Formula	Case	Theory	Remark	Binding energy Eb of the oxygen 1s level with respect to the vacuum level of the surface without adsorbates (calibrated to one measured line) [eV]	Oxygen 1s core-electron binding energy shift (ΔCEBE) from the same level in the substrate [eV]
hydroxylated monoclinic HfO2(001), with 7.6 bridging OH per nm²	surface O atom (bonded to H and 2 Hf, and to Al of the adsorbate; 0.1 Å above the adsorbate-free surface's top heavy atom) beside the adsorbed product of the step O-H* + AlMe2Cl → O-AlMeCl* + CH4, coverage 0.95 per nm²	HSE06 ΔSCF on r²SCAN+rVV10 geometries	its lab check passed, but had no case like this; the product may have lower forms	537.37	2.06